Simulation summary

## Mo at the coincidence-site-lattice interface Ru(0001)/β-Si₃N₄(0001), one solute atom per 1.58 nm², matched at 25:3 surface cells, rotated by 30°, Si3N4 strained by 2.6% and 2.6%
DFT (r2SCAN) results
remark: not checked against measurements; an idealized interface, with no sites tried inside the Si3N4; the fracture surfaces are metastable; includes a transfer of charge that parted faces wouldn't have
E_seg^FS, solute from a bulk substitutional site in Ru to the Si₃N₄ fracture surface (negative = binding): 1.18 eV

## A-lanthanum oxide, Si_La–V_O center, charge +2, spin 1/2, on the O site with 6 La at a mean 2.73 Å, about Cs symmetry, nucleus: O with 4 La at 2.35 to 2.45 Å, 2.35 Å from the atom with the most spin
hybrid DFT (HSE06) results
smallest-magnitude principal value of the ¹⁷O hyperfine tensor: -5.53 MHz
¹⁷O A-tensor eigenvalue of intermediate magnitude: -5.60 MHz
¹⁷O A-tensor eigenvalue of largest magnitude: -8.36 MHz
core-polarization contribution to the ¹⁷O isotropic hyperfine coupling constant: 0.56 MHz